DFT results

HSE run on tetragonal rutile SnO₂, Mn_{Sn} defect, charge 0, spin 3/2, about D2h symmetry, nucleus: Sn with 6 O at 2.06 to 2.09 Å, 3.69 Å from the atom with the most spin, mean of 4 alike (remark: the isotropic part lacks core polarization) finished: isotropic ¹¹⁹Sn hyperfine coupling a = -23.2 MHz, axial ¹¹⁹Sn hyperfine coupling b (A∥ = a + 2b) = -0.78 MHz